Task: estimate the DFT (PBEsol) result for YAl<sub>2</sub> [P6/mmm, #191] (-1% biaxial strain parallel to (0001)) (remark: without LO-TO splitting).
Answer: top optical phonon 382 cm⁻¹

Task: estimate the PET-OMAD-S (machine-learned potential) result for Sr<sub>3</sub>Au<sub>2</sub>Mg<sub>2</sub>P<sub>4</sub> [P-3m1, #164] (remark: without LO-TO splitting).
Answer: top optical phonon 321 cm⁻¹

Task: estimate the HISS result for Rh2ZnAl [Fm-3m] (+1% uniaxial strain along [001]) (remark: without LO-TO splitting).
Answer: top optical phonon 305 cm⁻¹

Task: estimate the DFT-LDA result for K<sub>2</sub>Li<sub>3</sub>I<sub>5</sub> [C2/m, #12] (remark: without LO-TO splitting).
Answer: top optical phonon 347 cm⁻¹